Formula; Symmetry; System; Method; Remark; Smallest-magnitude principal value of the ²⁷Al hyperfine tensor [MHz]; ²⁷Al principal hyperfine constant A_ii (middle in magnitude) [MHz]; ²⁷Al principal hyperfine constant A_ii (largest in magnitude) [MHz]
wurtzite AlN; P63mc; Hf on Al's site next to Mg on Al's site, charge -1, spin 1/2, about Cs symmetry, nucleus: Al with 4 N at 1.87 to 1.90 Å, 5.27 Å from the atom with the most spin; HSE06 hybrid DFT; "rough, as it's sensitive to the k-mesh; the isotropic part lacks core polarization"; 19.0; 19.4; 22.1
alpha-aluminum(III) oxide; -; point defect Co_i, charge +1, spin 1, about S6 symmetry, nucleus: Al with 6 O at 1.84 to 2.01 Å and 1 Co at 2.18 Å, 2.18 Å from the atom with the most spin, mean of 2 alike; HSE06 hybrid DFT; the isotropic part lacks core polarization; -16.0; -18.8; -18.8